Computed values

BLYP+D3(BJ) predicts that InAl₂GaO₆ (indium aluminum gallium oxide) (R3, #146) ((0001)-plane biaxial strain: +3%) has a mean electronic relative permittivity of 4.150, a long-wavelength refractive index (mean over directions) of 2.037 and a birefringence (extraordinary less ordinary index) of -0.074.
GFN1-xTB (tight binding) predicts that ordered Sn₀.₂₅Si₀.₂₅Ge₀.₅ (R3m, #160) ((0001) biaxial strain, ε∥ = +1.6%, ε⊥ = 0) has an energy relative to the unstrained cell of 5.437 meV/atom and a mean in-plane stress, positive in tension of 2.071 GPa.
SCAN gives Mn2ReCSn (P4/mmm) (+1% biaxial strain in the (001) plane) a density of states within about 0.2 eV of the Fermi level of 0.594 states/eV per atom, a spin polarisation near the Fermi level of -67.46 % and a largest spin moment on one atom of 2.864 μB.
SevenNet-l3i5 (machine-learned potential) gives TmAg₂B₂C (I4/mmm, #139) a lowest optical phonon at the zone centre (negative if imaginary) of -33.93 cm⁻¹.
HSE06 predicts that K₂IrMoO₆ (potassium iridium molybdenum oxide) (P4/mmm, #123) has a largest spin moment on one atom of 0.260 μB.
LDA gives Cd6S3SeTe2 (Pmm2) a computed smallest direct gap of 0.386 eV.
SevenNet-l3i5 (machine-learned potential) gives zincblende Si₀.₅Ge₀.₅ a volume of 21.9 Å³ per atom.
revPBE predicts that ZrTi4N5 (I4/m) (+2% biaxial strain in the (001) plane) has a density of states within about 0.2 eV of the Fermi level of 0.457 states/eV per atom.
PBEsol predicts that TiGeO₄ (F4̄3m, #216) (at 3 GPa) (remark: without LO-TO splitting) has a top optical phonon of 1080 cm⁻¹.
PBE gives the Mn-Fe-Pt compound MnFePt₆ (Fm3̄m, #225) an energy of formation of -0.28 eV per atom.
PBE predicts that CaCuSe₂ (calcium copper selenide) (P4/mmm, #123) (remark: doubtful) has a density of states within about 0.2 eV of the Fermi level of 0.309 states/eV per atom and a mean Fermi velocity of 6.867 10⁵ m/s.
r2SCAN gives RbK₂CrF₇ (rubidium potassium chromium fluoride) (P4/mbm, #127) a net moment of 0.18 μB per atom.